First-principles data

According to DFT (PBEsol), a 2D sheet of CaHgCl$_4$ has a mean nearest-neighbor separation of 2.693 Å, a thickness excluding van der Waals radii of 2.923 Å, a length of lattice vector a of 3.978 Å, a cell parameter along the b axis of 6.793 Å and a mean distance between the mercury site and the 6 closest atoms of 2.687 Å.

According to DFT (r2SCAN), SnC$_7$ (P-43m) has a Poisson's ratio (Voigt–Reuss–Hill average) of 0.206, a Vickers hardness H$_V$ from an empirical formula of 30.57 GPa, a longitudinal wave velocity of the polycrystalline aggregate of 10.25 km s⁻¹, a S-wave velocity of the polycrystalline material of 6.236 km s⁻¹ and a Debye characteristic temperature from elastic data of 1022 K.